DFT results

[PET-MAD-S 1.6 (machine-learned potential)] NaCl-type SnP: polycrystalline longitudinal sound velocity = 4.667 km s⁻¹, aggregate shear-wave velocity VS = 2.643 km s⁻¹, θD from the mean sound velocity = 315.3 K
[CHGNet 0.3.0 (machine-learned potential)] fcc Ru: polycrystalline longitudinal sound velocity = 5.337 km s⁻¹, aggregate shear-wave velocity VS = 1.911 km s⁻¹, θD from the mean sound velocity = 268.3 K; vs experiment: Ru (A3, P63/mmc): Debye temperature = 580 K; Ru (P63/mmc): longitudinal speed of sound = 6530 m/s; Ru (hcp, P63/mmc): transverse speed of sound = 3740 m/s, or 3.74 km/s
[LDA] In3PAs2 in P3m1 (remark: doubtful: the k-mesh, or the interpolation on it, may be too coarse): polycrystalline longitudinal sound velocity = 4.221 km s⁻¹, aggregate shear-wave velocity VS = 2.166 km s⁻¹, θD from the mean sound velocity = 241.5 K
[PBEsol] c-Si: polycrystalline longitudinal sound velocity = 8.700 km s⁻¹, aggregate shear-wave velocity VS = 5.149 km s⁻¹, θD from the mean sound velocity = 624.8 K; vs experiment: longitudinal speed of sound = 8.97 km/s, transverse speed of sound = 5.4 km/s, Debye temperature = 625 K (diamond type)
[PBEsol] CoAgAl2 in P4/mmm: polycrystalline longitudinal sound velocity = 5.692 km s⁻¹, aggregate shear-wave velocity VS = 3.009 km s⁻¹, θD from the mean sound velocity = 419.3 K
[PET-MAD-S 1.6 (machine-learned potential)] CsCl-type AlRu, in the unit cell of TiRu: polycrystalline longitudinal sound velocity = 5.768 km s⁻¹, aggregate shear-wave velocity VS = 3.229 km s⁻¹, θD from the mean sound velocity = 438.6 K
[CHGNet 0.3.0 (machine-learned potential)] C15 ScAl2 in Fd-3m: polycrystalline longitudinal sound velocity = 5.370 km s⁻¹, aggregate shear-wave velocity VS = 2.010 km s⁻¹, θD from the mean sound velocity = 258.6 K
[SevenNet-0 (machine-learned potential)] cubic ZrO2: polycrystalline longitudinal sound velocity = 7.640 km s⁻¹, aggregate shear-wave velocity VS = 3.942 km s⁻¹, θD from the mean sound velocity = 584.2 K; vs experiment: ZrO2 (phase not stated): longitudinal speed of sound = 7020 m/s (ceramic, sample density 5.70 g/cm3), transverse speed of sound = 3660 m/s (ceramic, sample density 5.70 g/cm3)
[PBE] NbVW2 in Cm: polycrystalline longitudinal sound velocity = 5.005 km s⁻¹, aggregate shear-wave velocity VS = 2.345 km s⁻¹, θD from the mean sound velocity = 312.5 K
[LDA] SnTe in P63/mmc, NiAs-type before relaxation: polycrystalline longitudinal sound velocity = 3.347 km s⁻¹, aggregate shear-wave velocity VS = 1.796 km s⁻¹, θD from the mean sound velocity = 190.0 K; vs experiment: SnTe (Fm-3m): longitudinal speed of sound = 3250 m/s (ultrasonic pulse echo), transverse speed of sound = 1838 m/s, or 1.838 km/s, Debye temperature = 139 K (high-temperature constant value)
[r2SCAN] SnS in Fm-3m, on the lattice of PbS: polycrystalline longitudinal sound velocity = 4.111 km s⁻¹, aggregate shear-wave velocity VS = 2.469 km s⁻¹, θD from the mean sound velocity = 272.2 K; vs experiment: unstrained SnS (Pnma): longitudinal speed of sound = 3715 m/s (ultrasonic pulse echo), transverse speed of sound = 1701 m/s (ultrasonic pulse echo), Debye temperature = 198 K (from elastic constants, ultrasonic pulse echo)
[r2SCAN] Fe3O4 in F-43m: polycrystalline longitudinal sound velocity = 7.365 km s⁻¹, aggregate shear-wave velocity VS = 3.455 km s⁻¹, θD from the mean sound velocity = 527.3 K; vs experiment: Fe3O4 (Fd-3m): Debye temperature = 548 K (298 K, IR absorption); Fe3O4 (magnetite, Fd-3m): longitudinal speed of sound = 7410 m/s; Fe3O4 (magnetite, inverse spinel, Fd-3m): transverse speed of sound = 3407 m/s (single crystal, isotropic aggregate average from single-crystal constants, GHz ultrasonic interferometry)
[MACE-MPA-0 (machine-learned potential)] B1 CrN (remark: not the ground state): polycrystalline longitudinal sound velocity = 5.555 km s⁻¹, aggregate shear-wave velocity VS = 2.434 km s⁻¹, θD from the mean sound velocity = 398.6 K
[PBEsol] rock-salt LaN in Fm-3m: polycrystalline longitudinal sound velocity = 5.729 km s⁻¹, aggregate shear-wave velocity VS = 3.248 km s⁻¹, θD from the mean sound velocity = 407.1 K; vs experiment: Debye temperature = 300 K (calorimetric)
[PET-OMat-S (machine-learned potential)] Pb2FeCoO6 in Fm-3m: polycrystalline longitudinal sound velocity = 4.663 km s⁻¹, aggregate shear-wave velocity VS = 2.469 km s⁻¹, θD from the mean sound velocity = 361.8 K
[PET-OMat-S (machine-learned potential)] delta-HfN: polycrystalline longitudinal sound velocity = 5.628 km s⁻¹, aggregate shear-wave velocity VS = 3.138 km s⁻¹, θD from the mean sound velocity = 458.8 K; vs experiment: Debye temperature = 421 K (calorimetric)